Crystal, Symmetry, System, Theory, Remark, Result
polar orthorhombic (Pca21) ZrO2 with Sb on 12.5% of the cation sites and compensating vacancies on 3.12% of the O sites, -, "stress-free, one quasi-random Zr28Sb4O62 cell", HSE06 hybrid DFT, "not checked against measurements; uncertain, as one strain is very soft", Hill bulk modulus 146 GPa; Hill shear modulus 70 GPa
ZnO, -, "V_Zn-In_Zn complex, charge 0, spin 1/2, about C1 symmetry, nucleus: O with 3 Zn at 2.00 to 2.01 Å, with the most spin", PBEsol on HSE06 geometries, -, isotropic ¹⁷O hyperfine coupling a -17.0 MHz; axial ¹⁷O hyperfine coupling b (A∥ = a + 2b) -58.0 MHz; quadrupole coupling eQVzz/h of ¹⁷O -2.99 MHz; net spin on the atom (in its Voronoi cell) 0.406 electrons
"Te–Hf pair (neutral atoms, isolated)", -, "head-on impact, CM-frame energies, lowest electronic state obtained", scalar-relativistic ωB97M-V, not checked against measurements, distance of closest approach (at 300 eV) 0.992 Å; distance of closest approach (at 1000 eV) 0.741 Å; distance of closest approach (at 3000 eV) 0.546 Å
CH2OH adsorbed on Pt(111), -, -, optB88-vdW//rev-vdW-DF2, the same calculation in rev-vdW-DF2 missed its lab check, "formation energy (against CH4(g), H2O(g) and H2(g)) 0.75 eV"
Ir, #225, "freestanding (110) thin film (t = 0.41 nm), 3-monolayer film, J ∥ [001], 300 K", r2SCAN meta-GGA, not checked against measurements, ballistic conductance per width 7.26 G₀/nm; ballistic conductance per cross-sectional area 1.38 ×10¹⁵ S/m²; ratio to the bulk's ballistic conductance per area 0.681; ratio to the bulk's conductivity (at the same constant relaxation time) 0.369
the Σ25 (430)[001] symmetric tilt grain boundary in diamond-cubic C, -, -, GGA-PBEsol, "from thin grains and few k-points, so it can be tenths of an eV off", highest occupied level relative to the bulk valence band maximum 0.05 eV; lowest empty level relative to the bulk conduction band minimum -0.94 eV
the product complex of the gas-phase silylation Rh(acac)3 + SiH4 → Rh(SiH3)(acac)2 + Hacac, -, "singlet; Hacac: acetylacetone (enol), acac: acetylacetonate", ωB97X-D3(BJ), -, H-O distance (bond that the reaction forms) 1.01 Å; H-O Mayer bond order (bond that the reaction forms) 0.86
reaction Ru(tmm)(CO)3(g) + 3 [AlH(CH3)2]2(g) → RuAl6(s) + CH3C(CH2)CH3(g) + 3 CO(g) + 2 H2(g) + 12 CH3(g), -, tmm: trimethylenemethane, ωB97M-V with measured sublimation enthalpies and rev-vdW-DF2's formation energy of the solid, this method missed its lab check, reaction enthalpy at 298 K 20.81 eV
amorphous oxide with a metal composition of In:Ga:Zn = 1:3:2, -, "Ga atom (bonded to 5 O at 1.89 to 2.03 Å), quenched sample no. 1, free of defects", HSE06 on r2SCAN geometries, "such values missed their lab check; a learned potential made the glass; the sign means little, as η is near 1", quadrupole coupling C_Q of ⁷¹Ga 14.2 MHz
H-terminated Si(100)-(2×1) (one H per dimer atom), -, "band of the Si-H stretch of SiH bonded to three Si (5 modes per cell) at the reacting site before the step Si-H* + MoCl5 → Si-MoCl4* + HCl, in-plane cell area of 1.2 nm²", r2SCAN+rVV10, -, mean length of the stretching bonds 1.493 Å; Cartesian force constant between the bond's two atoms (along the bond) 16.1 eV/Å²
"an extra Ca atom in amorphous SiO2 of ordinary density, built by bond switching", -, Fermi level at mid-gap, HSE06 on r2SCAN geometries, not checked against measurements; the glass is a bond-switching model, most stable charge state 2 e
Sn at the Cu(111)/TaN(0001) coincidence interface with N-terminated WC-type TaN, -, "interfacial solute density of one atom per 0.66 nm², 4:3 surface cells in coincidence at 30°, TaN side strained by -0.6% and -0.6%", GGA-PBEsol, "the same calculation in r2SCAN missed its lab check; an idealized interface, with no sites tried inside the TaN; the fracture surfaces are metastable", Rice-Wang change in the work of separation per solute atom (negative if embrittling) (solute on the TaN fracture surface) -1.81 eV
bare amorphous InGaZnO4, -, "surface Zn atom (bonded to 3 O, and to Cl of the adsorbate; 1.7 Å below the adsorbate-free surface's top heavy atom) beside intact adsorbed ZrCl4, coverage 0.86 per nm²", PBEsol ΔSCF on r2SCAN+rVV10 geometries, "its lab check passed, but had no case like this; one small patch, and a learned potential made the glass; its calibration, in a metal, may not carry over", "core-level Zn 2p3/2 binding energy (from the vacuum level of the adsorbate-free surface, calibrated to one measured line) 1027.53 eV"
gaseous NF2Br, -, name: bromodifluoroamine, ωB97X-D3(BJ), -, harmonic wavenumber (mode 1 of 6 in ascending order) 314 cm-1; harmonic wavenumber (mode 2 of 6 in ascending order) 326 cm-1; harmonic wavenumber (mode 3 of 6 in ascending order) 575 cm-1; harmonic wavenumber (mode 4 of 6 in ascending order) 685 cm-1; harmonic wavenumber (mode 5 of 6 in ascending order) 932 cm-1; harmonic wavenumber (mode 6 of 6 in ascending order) 1018 cm-1
TaSi2, P6222, stoichiometric crystal, PBEsol + transition-state theory with r2SCAN vibrations, the same calculation in r2SCAN missed its lab check on diffusion in compounds; a lower path may exist, Arrhenius activation energy at 300 °C of the net-transport (not tracer) diffusivity of Si (in the basal plane) 2.63 eV; log10 of the net-transport (not tracer) diffusivity of Si in cm²/s at 100 °C (in the basal plane) -37.3; log10 of the net-transport (not tracer) diffusivity of Si in cm²/s at 300 °C (in the basal plane) -25.0; log10 of the net-transport (not tracer) diffusivity of Si in cm²/s at 400 °C (in the basal plane) -21.5
SiHCl3* → SiHCl2* + Cl* step on the Si-terminated IrSi(011) slab (axes b < a < c), -, -, RPBE//rev-vdW-DF2, "the path may rise further; only an estimate, as no saddle converged", energy of the transition state relative to the gas-phase reactant 0.42 eV
HfN, #225, "random distribution of nitrogen vacancies, defect-to-lattice-site ratio 12.0:100, corresponding to 24% of the nitrogen positions", GGA-PBEsol, -, typical distance from N to the nearest N 3.14 Å; typical distance from N to the nearest Hf 2.20 Å; typical distance from Hf to the nearest Hf 3.11 Å
solid Al(C2H6Se)Cl3 (C2H6Se has SMILES C[Se]C), -, "molecular crystal, space group Pbcm, 4 formula units per primitive cell", rev-vdW-DF2, -, density 1.985 g/cm³; shortest lattice constant 6.184 Å; middle lattice constant 10.408 Å; longest lattice constant 12.600 Å; lowest optical phonon wavenumber at Γ 10 cm-1
intermediate of the gas-phase ligand exchange Rh(MeCp)(chd) + AlH3 → RhH(chd) + AlH2(MeCp), -, "singlet, with both the old and the new bonds; chd: 1,3-cyclohexadiene", PBE0-D3(BJ)//ωB97X-D3(BJ), not checked against measurements, enthalpy at 298 K relative to the separated reactants -87.1 kJ/mol
first intermediate in the aqueous cleavage of the W-O bond of WO2(OH)-OWO2OH (a cluster model of WO3) by F⁻, -, "3 further explicit waters, etchant at 1 mol/L, a path on which the metal first binds the new group; at this point: with the bond whole and a new group other than water on the metal", B3LYP-D4/C-PCM, -, W-O distance (bond to the leaving group) 1.928 Å; W-F distance (new bond) 1.942 Å; angle between the new bond and the bond to the leaving group 166 degrees
gas-phase reaction Nb(NtBu)(NEt2)3 + SiH4 → Nb(NtBu)H(NEt2)2 + SiH3(NEt2), -, -, r2SCAN-D4//ωB97M-V, not checked against measurements; the saddle lies below the separated products; a lower saddle may have been missed, "activation enthalpy at 298 K (one step, from separated reactants) 47.6 kJ/mol"
GaN (0001) face with adsorbed chlorine (Cl/top-layer Ga atomic ratio = 0.75), -, surface Cl atom (bonded to Ga; 0.2 Å below the surface's top heavy atom; one of 3 alike), r2SCAN ΔSCF on r2SCAN+rVV10 geometries, "its lab check passed, but had no case like this; the slab has an unscreened polarization field", "core-level Cl 2p3/2 binding energy (from the vacuum level, calibrated to one measured line) 204.82 eV"
the reaction SiCl2* → SiCl* + Cl* on Mo(111), -, -, optB88-vdW//rev-vdW-DF2, not checked against measurements, reaction energy (each species adsorbed separately) -1.12 eV
"Mg-substituted InAs (F-43m, 3.12% Mg occupancy on the In site, 5.6×10²⁰ cm⁻³)", -, "periodic impurity array (q = 0), undoped r2SCAN+rVV10 latt. params., w/o SOC", HSE06 on r2SCAN geometries, not checked against measurements, "band velocity relative to the undoped band's (corrected for the array's band folding, at the Fermi surface) 0.98; spectral weight kept by the unfolded band (at the Fermi surface) 99 %; share of the band on Mg (at the Fermi surface) 0.3 %; share of the band on the replaced atom before doping (at the Fermi surface) 0.8 %"
a shorted capacitor of polar (Pca21) ZrO2 (001) between Ti(0001) electrodes, -, "8 cation planes thick, hcp Ti strained to fit the film, abrupt single-domain model, polarization counted from cubic fluorite", r2SCAN+rVV10, not checked against measurements; the film became distorted at an interface, out-of-plane polarization in the film's middle as a share of the bulk's 94 %
dissociation of adsorbed SiH2Cl into adsorbed SiH2 and adsorbed Cl on the Ru/Si-terminated (110) surface of CsCl-type RuSi, -, -, harmonic transition-state theory on optB88-vdW//rev-vdW-DF2, the same calculation in rev-vdW-DF2 missed its lab check on barriers, "log10 of the forward rate constant in s⁻¹ (200 °C) 4.3; log10 of the forward rate constant in s⁻¹ (300 °C) 5.9; log10 of the forward rate constant in s⁻¹ (400 °C) 6.9; log10 of the backward rate constant in s⁻¹ (300 °C, per site at unit coverages) 10.9"
aqueous-phase scission of the indium–phosphorus bond in In(OH)2(H2O)-PH2 (a molecular model for InP) by HBr, -, "pathway with the new ligand coordinating to the metal first, 3 additional explicit waters, preformed etchant complex at 1 mol/L", PBE0-D3(BJ)/SMD//B3LYP-D4, "this method missed its lab check; a lower path may exist; the metal has fewer neighbors than in many solids, so may react far more easily than its film; the metal may hold too few waters; ωB97M-V's barriers on metals are below measured ones", "Gibbs energy barrier at 25 °C (largest rise from the reactants or any minimum reached first) 130.4 kJ/mol; log10 of the Eyring rate per bond in s⁻¹ (25 °C, 1 mol/L of preassociated etchant) -10.1"
AlH3F(a) → AlH3(a) + F(a) on IrAl(110)-Al/Ir, -, -, harmonic transition-state theory on optB88-vdW//rev-vdW-DF2, the same calculation in rev-vdW-DF2 missed its lab check on barriers, log10 of the forward rate constant in s⁻¹ (200 °C) -0.8; log10 of the forward rate constant in s⁻¹ (300 °C) 1.7; log10 of the forward rate constant in s⁻¹ (400 °C) 3.4
HfO2 (polar orthorhombic Pca2₁) doped with Ca on 3.12% of the cation sublattice and charge-balanced by vacancies on 1.56% of O sites, -, "coherently strained (001) film, +1% biaxial, disorder represented by one Hf31CaO63 quasirandom cell, single ferroelectric domain, 1-axis long, 3-axis parallel to the fluorite-referenced polarization", DFT-LDA, not checked against measurements, piezoelectric constant e33 -1.62 C/m²; piezoelectric constant e31 -1.46 C/m²; piezoelectric constant e32 -1.40 C/m²; piezoelectric constant e15 -0.25 C/m²; piezoelectric constant e24 0.59 C/m²
TiPdSi, #62, "structure optimized with r2SCAN, axes chosen so that c > a > b", GGA-PBEsol, -, "product ρλ of resistivity and mean free path (constant mean free path, along a) 103 ×10⁻¹⁶ Ω m²; product ρλ of resistivity and mean free path (constant mean free path, along b) 86.6 ×10⁻¹⁶ Ω m²; product ρλ of resistivity and mean free path (constant mean free path, along c) 102 ×10⁻¹⁶ Ω m²; product ρλ of resistivity and mean free path (constant mean free path, from the conductivity's mean over directions) 96.6 ×10⁻¹⁶ Ω m²"
gas-phase dissociative ionization e⁻ + RuMeF → RuF⁺ + CH3 + 2 e⁻, -, -, CCSD(T)//ωB97X-D3(BJ), not checked against measurements, thermochemical threshold energy at 0 K 10.79 eV
amorphous SiO2 with 4.1 OH per nm², -, "reaction OH* + OctSH → C8H17S* + H2O (OctSH = 1-octanethiol), 2.90 nm² cell", optB88-vdW//r2SCAN+rVV10, r2SCAN+rVV10 missed its lab check on barriers; one patch of a glass that a learned potential made; the slab has a lower form, activation barrier (from the adsorbed state) 1.72 eV; transition-state energy (relative to the separated reactants) 0.40 eV